Task: estimate the PBEsol ΔSCF on r²SCAN+rVV10 geometries result for an F atom (in F2N; bonded to N; one of 2 alike) of reacted NF3 (split into F2N (on Pd) and F (on Pd)) on clean Pd(111) surface (coverage 0.95 per nm²) (remark: its lab check passed, but had no case like this; other products may be lower).
Answer: BE(F 1s) relative to the Fermi edge with single-line experimental calibration 684.85 eV

Q: What does r²SCAN ΔSCF on r²SCAN+rVV10 geometries give for an F atom (bonded to In of the surface) of reacted SF6 (split into F3S (with no bond to the surface), F (on In), F (on As) and F (on Ga)) on bare In0.5Ga0.5As(110) (coverage 0.69 per nm²) (remark: its lab check passed, but had no case like this; the alloy is an ordered stand-in; other products may be lower)?
A: The BE(F 1s) relative to E_vac of the surface prior to adsorption (single-line experimental calibration) is 689.20 eV.

Q: What does PBEsol ΔSCF on r²SCAN+rVV10 geometries give for an F atom (in ClF; bonded to Cl, and to Hf of the surface) of reacted ClF3 (split into ClF2 (on Hf) and F (on Hf)) on amorphous HfO2 with 6.7 F atoms/nm² (coverage 0.84 per nm²) (remark: its lab check passed, but had no case like this; one small patch, and a learned potential made the glass; the surface is metastable, as it has a lower form; other products may be lower; less sure, as electrons probably drifted into a level that the hole pulls down)?
A: The BE(F 1s) relative to E_vac of the surface prior to adsorption (single-line experimental calibration) is 690.96 eV.

Task: estimate the PBEsol ΔSCF on HSE06+D3(BJ) geometries result for an added F atom (bonded to 1 Hf at 1.94 Å; 0.1 Å into the monolayer WSe2 from the interface) at a Se vacancy with added 2 F (charge 0; 1.3 Å into the monolayer WSe2 from the interface) in a stack of a-HfO2/1L-WSe2 heterostructure (remark: atoms' shifts narrowly missed their lab check; one small model of the interface).
Answer: F 1s binding energy referenced to the valence band maximum of monolayer WSe2, single-line calibrated 683.56 eV

Q: What does HSE06 ΔSCF give for an added F atom (bonded to 2 Ga at 1.93 to 1.99 Å with an angle of 102°; 2.2 Å into the amorphous InGa3Zn2O8 from the interface) at an O vacancy with added 2 F (charge 0; 2.4 Å into the amorphous InGa3Zn2O8 from the interface) in a stack of amorphous HfO2 film on amorphous InGa3Zn2O8 (remark: atoms' shifts narrowly missed their lab check; one small model of the interface)?
A: The F 1s core-level binding energy referenced to the a-InGa3Zn2O8 VBM (calibrated against one experimental line) is 682.32 eV.

Task: estimate the r²SCAN ΔSCF on r²SCAN+rVV10 geometries result for an F atom (bonded to Si of the surface; F-surface Si 1.61 Å) of reacted MoF6 (split into F3Mo (on N) and 3 × F (on Si)) on bare β-Si3N4(0001) (coverage 0.67 per nm²) (remark: its lab check passed, but had no case like this; the surface is metastable, as it has a lower form; other products may be lower).
Answer: BE(F 1s) relative to E_vac of the surface prior to adsorption (single-line experimental calibration) 692.06 eV

Task: estimate the r²SCAN ΔSCF on r²SCAN+rVV10 geometries result for an F atom (bonded to W, and to Ga of the surface; F-W 2.17 Å, F-surface Ga 1.92 Å) of intact adsorbed WF6 on bare GaN(10-10) (coverage 1.01 per nm²) (remark: its lab check passed, but had no case like this; partly dissociated, with a bond stretched by over 18%).
Answer: BE(F 1s) relative to E_vac of the surface prior to adsorption (single-line experimental calibration) 690.03 eV

Task: estimate the PBEsol ΔSCF on r²SCAN+rVV10 geometries result for an F atom (bonded to Mo; F-Mo 1.86 Å) of intact adsorbed MoF6 on bare β-Ga2O3(010) (coverage 0.73 per nm²) (remark: its lab check passed, but had no case like this; the surface is metastable, as it has a lower form; partly dissociated, with a bond stretched by over 18%; at best metastable, as a reacted form is lower; a bond of the surface opens; less sure, as electrons probably drifted into a level that the hole pulls down).
Answer: BE(F 1s) relative to E_vac of the surface prior to adsorption (single-line experimental calibration) 689.90 eV

Q: What does r²SCAN ΔSCF on r²SCAN+rVV10 geometries give for an F atom (bonded to C; one of 2 alike) of intact adsorbed CF3 on clean (001) face of TiSi2 in the C54 structure (coverage 0.64 per nm²) (remark: its lab check passed, but had no case like this; the thin slab distorts; the surface is metastable, as it has a lower form)?
A: The BE(F 1s) relative to the Fermi edge with single-line experimental calibration is 688.04 eV.

Q: What does r²SCAN ΔSCF on r²SCAN+rVV10 geometries give for a surface F atom (bonded to Si, and to Hf of the adsorbate; 0.1 Å above the adsorbate-free surface's top heavy atom) beside intact adsorbed HfCp(NMe2)3 on Si(100)-(2×1):F with F–Si–Si–F dimers (coverage 0.85 per nm²) (remark: its lab check passed, but had no case like this; partly dissociated, with a bond stretched by over 18%; at best metastable, as a reacted form is lower)?
A: The BE(F 1s) relative to E_vac of the surface prior to adsorption (single-line experimental calibration) is 690.78 eV.

Q: What does r²SCAN ΔSCF on r²SCAN+rVV10 geometries give for an F atom (bonded to Hf; one of 2 alike) of intact adsorbed HfF4 on hydroxylated monoclinic ZrO2(-111), with 4.5 bridging OH per nm² (coverage 0.75 per nm²) (remark: its lab check passed, but had no case like this; a bond of the surface opens)?
A: The BE(F 1s) relative to E_vac of the surface prior to adsorption (single-line experimental calibration) is 689.57 eV.

Q: What does HSE06 ΔSCF on r²SCAN+rVV10 geometries give for an F atom (in F5W; bonded to W; F-W 1.83 Å; one of 3 alike) of the adsorbed product of the step WF6 → WF5* + F* on wurtzite (B4) ZnO with a bare (10-10) surface (coverage 0.75 per nm²) (remark: its lab check passed, but had no case like this; the product may have lower forms; less sure, as electrons probably drifted into a level that the hole pulls down)?
A: The BE(F 1s) relative to E_vac of the surface prior to adsorption (single-line experimental calibration) is 691.19 eV.